Calculated properties

LDA predicts that Br1 Cl1 Cu2 [Cm] (remark: doubtful: it includes the strain energy of another functional's geometry) has an alloy formation enthalpy from the P63mc parent compounds CuCl and CuBr of 3.235 meV/atom.